First-principles data

With harmonic transition-state theory on r²SCAN+rVV10//rev-vdW-DF2, we obtain for F–H bond scission in adsorbed HF on Ir(211) with a F precoverage of 14.6 × 10^14 cm⁻² (surface cell area 1.09 nm²) (remark: the same calculation in rev-vdW-DF2 missed its lab check on clean surfaces' barriers; an adsorbed state may be short-lived; the layer has a lower arrangement that the search missed; the layer rearranges into a higher form than its reference, and a lower one may exist; only an estimate, as no saddle converged) a log10 of the forward rate constant in s⁻¹ (200 °C) of -1.6, a log10 of the forward rate constant in s⁻¹ (300 °C) of 0.6 and a log10 of the forward rate constant in s⁻¹ (400 °C) of 2.1.

Calculations on Cu2Sb [P4/nmm] (r2SCAN structure) with LAK + Boltzmann transport with a constant mean free path (remark: the same calculation in r2SCAN missed its lab check) yield an ordinary weak-field Hall coefficient at 295 K (negative if electron-like) (field along a) of 1.21 ×10⁻¹⁰ m³/C, an ordinary weak-field Hall coefficient at 295 K (negative if electron-like) (field along c) of 1.67 ×10⁻¹⁰ m³/C and an ordinary weak-field Hall coefficient at 295 K (negative if electron-like) (averaged over directions) of 1.36 ×10⁻¹⁰ m³/C.

With r2SCAN meta-GGA, we obtain for a nitrogen–nitrogen defect pair (N_i–N_i) in monoclinic hafnium(IV) oxide (defect charge of 0) a Bader charge of Hf (one atom 2.6 Å from the defect's centre) of 2.65 e, a Bader charge of O (one atom 2.7 Å from the defect's centre) of -1.26 e, a Bader charge of O (mean over 2 atoms 2.8 Å from the defect's centre) of -1.34 e, a Bader charge of O (one atom 3.0 Å from the defect's centre) of -1.35 e, a Bader charge of Hf (one atom 3.2 Å from the defect's centre) of 2.66 e and a Bader charge of O (one atom 3.2 Å from the defect's centre) of -1.35 e.

Calculations on the reaction N-H* + SiH(NMe2)3 → N-SiH(NMe2)2* + HNMe2 (SiH(NMe2)3 = tris(dimethylamino)silane) on amorphous Si3N4 with 4.3 NH2 and 4.3 NH per nm² (1.16 nm² cell, gas at 10 Pa) with transition-state theory on ωB97M-V//r²SCAN+rVV10 (remark: r2SCAN+rVV10 missed its lab check on sticking probabilities; its edge-sharing tetrahedra may be unusually reactive; one patch of a glass that a learned potential made; the adsorbed and transition states count from slightly different forms of the surface; the slab has a lower form) yield a Arrhenius activation energy of the reaction from the adsorbed state (250 °C) of 1.33 eV and a log10 of the rate constant of the reaction from the adsorbed state in s⁻¹ (250 °C) of -1.3.

Calculations on GaAs (F-43m) at a substitutional S doping level of 6.9×10²⁰ cm⁻³ (As-site dopant fraction x = 3.12%) (neutral dopants on a regular lattice, r2SCAN cell of the dopant-free crystal, SOC off) with TASK on r²SCAN geometries (remark: not checked against measurements) yield a dopant scattering potential for electrons (rms matrix element times cell volume, between states 0.96 Å⁻¹ apart and 0.42 eV from the band edge) of 100 eV Å³.

With r²SCAN on PBEsol geometries, we obtain for randomly distributed Zr_Si substitutional defects in zirconium disilicide [Cmcm] (2.9 defects per 100 lattice sites, i.e. 4% of the Si sublattice) (remark: many defects may have changed form on relaxing) a rough share of the projected density of states at the Fermi level (on Zr) of 75 % and a rough share of the projected density of states at the Fermi level (on Si) of 25 %.

With r²SCAN ΔSCF on r²SCAN+rVV10 geometries, we obtain for a C atom (in CO; bonded to O, and to Ni of the surface) of reacted Mo(CO)6 (split into C5MoO5 (on Al and Ni) and CO (on Ni)) on bare NiAl(110) (coverage 1.08 per nm²) (remark: not checked against measurements; other products may be lower) a core-level C 1s binding-energy shift (relative to C bonded to O and Mo in gaseous hexacarbonylmolybdenum, after adding the adsorbate-free surface's work function) of -2.43 eV, an initial-state part of the C 1s shift (relative to C bonded to O and Mo in gaseous hexacarbonylmolybdenum, after adding the adsorbate-free surface's work function) of 0.23 eV and a final-state (screening) part of the C 1s shift (relative to C bonded to O and Mo in gaseous hexacarbonylmolybdenum, after adding the adsorbate-free surface's work function) of -2.66 eV.

With r²SCAN + T-matrix and Boltzmann transport, we obtain for interstitial Fe in C [Fd-3m] (charge +1, 1 unpaired electron, no free-carrier scattering, 1e20 defects/cm³) (remark: this method missed its lab check on dopants that give free carriers; leaves out scattering by the defect's spin or reorientation) a mean phonon-defect scattering rate from the force-constant change alone (4 THz) of 1.8 ns⁻¹, a mean phonon-defect scattering rate from the force-constant change alone (6 THz) of 12 ns⁻¹, a mean phonon-defect scattering rate from the force-constant change alone (8 THz) of 55 ns⁻¹, a mean phonon-defect scattering rate from the force-constant change alone (12 THz) of 270 ns⁻¹, a mean phonon-defect scattering rate from the force-constant change alone (16 THz) of 220 ns⁻¹ and a mean phonon-defect scattering rate from the force-constant change alone (24 THz) of 210 ns⁻¹.

Calculations on the gas-phase reaction SrCp2 → SrCp + Cp with a collision-limit estimate on r²SCAN-D4//PBE0-D3(BJ) (remark: not checked against measurements) yield a log10 of an upper bound on the high-pressure rate constant in s⁻¹ (200 °C) of -20.8, a log10 of an upper bound on the high-pressure rate constant in s⁻¹ (300 °C) of -13.9 and a log10 of an upper bound on the high-pressure rate constant in s⁻¹ (400 °C) of -9.0.

Calculations on the reaction B-O + HCl → B-Cl + H-O of one molecule with one B-O bond in borophosphosilicate glass (BPSG) with 3 B and 2 P atoms per 14 Si atoms (Si28B6P4O75 cell) (B–O scission at a site chosen as representative, 1.35 Å bond, target B bound to 3 O, leaving-group O shared by 1 B and 1 Si with a bridging angle of 142°) with r²SCAN+rVV10 (remark: the glass is a bond-switching model; the highest of 2 saddles) yield a zero-point correction to the transition-state energy (relative to the free gas and the empty glass) of 0.04 eV.

With DFT (PBEsol), we obtain for RP-structured Sr3Ti2O7 ((001) epilayer, biaxial strain +0.5%, SG I4/mmm, ideal R-P axes, a ≤ b) (remark: the same calculation in r2SCAN+rVV10 missed its lab check; r2SCAN+rVV10 missed a lab check of how strain shifts anatase's soft mode) a soft-mode frequency along a of 61 cm-1, a soft-mode frequency along b of 61 cm-1, a soft-mode frequency along c of 191 cm-1, a soft-mode share of the ionic permittivity along a of 0.49, a soft-mode share of the ionic permittivity along b of 0.49 and a soft-mode share of the ionic permittivity along c of 0.32.

Calculations on adsorbed CH4 on hydroxylated anatase-TiO2(001), 4.7 terminal OH/nm² (molecular adsorbate, areal density 0.78 nm⁻²) with RPBE-D3//r²SCAN+rVV10 (remark: not checked against measurements; the real surface's reconstruction is left out) yield an adsorption energy (negative if bound) of -0.21 eV.

Calculations on substitutional N on the O site in amorphous In-Zn-O (In:Zn = 1:2) (at an O site with original Zn–O bonds of 1.95 and 2.03 Å and In–O bonds of 2.12 and 2.51 Å) with DD-PBE0 (remark: a learned potential made the glass; not checked against measurements, and a related check on crystals missed; one site in one model; includes a lasting rearrangement of the glass) yield a transition level below conduction band (+1/-1) of 0.78 eV and a transition level above valence band (+1/-1) of 2.13 eV.

With r²SCAN on HSE06 geometries, we obtain for interstitial O next to interstitial O in bixbyite In2O3 [Ia-3] (charge +1, spin 1/2, about C1 symmetry, nucleus: In with 6 O at 2.08 to 2.23 Å, 3.13 Å from the atom with the most spin) (remark: the isotropic part lacks core polarization) an isotropic ¹¹⁵In hyperfine coupling a of -32.0 MHz and an axial ¹¹⁵In hyperfine coupling b (A∥ = a + 2b) of 1.43 MHz.

With PBE0-D3(BJ)//ωB97X-D3(BJ), we obtain for the gas-phase dissociative ionization e⁻ + GaCl(PH3) → GaCl⁺ + PH3 + 2 e⁻ (remark: not checked against measurements) a thermochemical threshold energy at 0 K of 10.00 eV.

With transition-state theory on RPBE with PBEsol's prefactor, we obtain for an isolated Ru adatom on Cu(100) whose top layer contains Mn at a fraction of 1/4 (remark: not checked against measurements; functionals disagree on its spin; the added element's arrangement is assumed; the prefactor is assumed, and may be tenfold off) a rate per path of exchange with a surface atom (25 °C) of 0.51 s⁻¹, a rate per path of exchange with a surface atom (100 °C) of 190 s⁻¹, a rate per path of exchange with a surface atom (250 °C) of 170000 s⁻¹ and a rate per path of exchange with a surface atom (400 °C) of 7.3e+06 s⁻¹.

Calculations on the reaction Mg* + 2 HCl(g) + TMEDA(g) → Mg vacancy holding 2 H + MgCl2(TMEDA)(g) (TMEDA = tetramethylethylenediamine) at a top Mg atom (originally bonded to 5 O) on bare MgO(100) (1.41 nm² cell) with rev-vdW-DF2//r²SCAN+rVV10 (remark: not checked against measurements) yield an overall reaction energy per atom removed of -1.14 eV.

With RPBE on rescaled rev-vdW-DF2 geometries, we obtain for penetration of atomic hydrogen into the silicon-terminated (011) surface of IrSi (axes b < a < c, 1.3 H atoms/nm², from its most stable site up to 2.15 Å deep to that 2.15 to 4.3 Å deep) (remark: not checked against measurements; a whole plane shifted sideways, so it may depend on the slab's size) an overall barrier (without zero-point energy) of 0.31 eV.

With HSE06 + Boltzmann transport with a constant mean free path, we obtain for β1-trinickel silicide (r2SCAN-relaxed structure) (remark: not checked against measurements) a transverse orbital magnetoresistance Δρ/ρ (averaged over three axes, with field times mean free path at 100 T nm) of 0.98 %, a transverse orbital magnetoresistance Δρ/ρ (averaged over three axes, with field times mean free path at 1000 T nm) of 39 %, a longitudinal orbital magnetoresistance Δρ/ρ (averaged over three axes, with field times mean free path at 100 T nm) of 0.15 % and a longitudinal orbital magnetoresistance Δρ/ρ (averaged over three axes, with field times mean free path at 1000 T nm) of 2.6 %.

With r2SCAN meta-GGA, we obtain for the polar Pca2₁ phase of HfO2 with 3.12 cat.% Ca and compensating vacancies on 1.56% of O sites (Hf31CaO63 SQS (one configuration), (001) film strained biaxially by -3%, collective polarization reversal, o-t-o path) (remark: not checked against measurements) a switching barrier of 75.2 meV per formula unit, an energy of the reversed state relative to the start, with the dopants left in place of 23.7 meV per formula unit and a spontaneous polarization (half the charge switched along c) of 56.8 μC/cm².

Calculations on Mo(N(CH3)2)2(NH3) adsorbed on Mo/N-terminated β-Mo2N(001) with rev-vdW-DF2 (remark: this method missed its lab check) yield a formation energy (against Mo(s), CH4(g), NH3(g) and H2(g)) of 0.99 eV.

Calculations on the first transition state in the aqueous cleavage of the Si-H bond of Si(GeH3)F2-H (a cluster model of SiGe) by water (3 further explicit waters, in pure water, associative path; at this point: Si-O forms and 2 H transfers) with ωB97M-V/SMD//B3LYP-D4 yield a Si-H Wiberg bond order (bond to the leaving group) of 0.85, an intrinsic atomic orbital charge on the central Si of 1.37 e, an intrinsic atomic orbital charge on the leaving H of -0.23 e and a Si-O Wiberg bond order (forming bond) of 0.50.

With RPBE, we obtain for complex of one Al atom on an Zr site and one Zr vacancy in zirconium trialuminide [I4/mmm] (D0₂₃ structure) (remark: not checked against measurements) a binding energy (positive if they attract) (Zr vacancy and Al on Zr's site) of 0.09 eV.

With LAK on r²SCAN geometries, we obtain for a Ga atom (neighbours O at 1.81, 1.82 and 1.93 Å; nearest metal Ga at 2.65 Å; 1.89 Å from the defect) with the most spin in its sphere at an O vacancy holding one H (charge 0; as H on metal; the missing O was bonded to 1 In, 2 Ga and 1 Zn; nearest metals Ga at 1.7 Å, Ga at 1.9 Å, Zn at 1.9 Å, In at 2.6 Å and Ga at 3.2 Å) in amorphous indium gallium zinc oxide with an atomic ratio of In:Ga:Zn = 1:3:6 (remark: not checked against measurements; a learned potential made the glass; the isotropic part lacks core polarization; this form is never the stable one in HSE06) an isotropic ⁶⁹Ga hyperfine coupling of 1059 MHz, a principal ⁶⁹Ga hyperfine value (smallest in size) of 993 MHz, a principal ⁶⁹Ga hyperfine value (middle in size) of 999 MHz and a principal ⁶⁹Ga hyperfine value (largest in size) of 1185 MHz.